{"compound": "amorphous InGaZnO4 quenched at 270 K/ps", "system": "O atom (bonded to 1 In, 1 Ga and 1 Zn; 2.60 Å from the defect) at interstitial H (charge -1; as a hydroxyl; nearest metals Ga at 2.5 Å, Zn at 2.6 Å, Ga at 2.6 Å, In at 2.8 Å and Ga at 3.0 Å)", "method": "LAK on r2SCAN geometries", "remark": "such values missed their lab check; a learned potential made the glass; metals trap two of the electrons, and in HSE06 such forms are almost never as stable as charge +1; includes a lasting rearrangement of the glass", "¹⁷O QCC (C_Q) [MHz]": 4.73}